Calculated properties

crystal	case	functional	remark	change in work function on coating [eV]
bare Ir(111)	ordered monolayer of the amine C12H27N (R-NH2 → RNH2*, R = dodecyl), 5.24 molecules per nm², 1 per cell	rev-vdW-DF2	this kind of calculation missed its lab check; such changes were mostly too negative	-3.71